First-principles data

Compound  Symmetry  System  Method  Density of states within about 0.2 eV of the Fermi level [states/eV per atom]
NbAg  No. 123  same cell size and shape as NbRu  rSCAN  0.914